Calculated properties

triclinic WAg₂CaS₄ (#2) by r²SCAN -> ΔE vs. competing phases 40 meV per atom
Fe3GaAl (R-3m), (10-11) surface by r²SCAN -> work function Φ 4.35 eV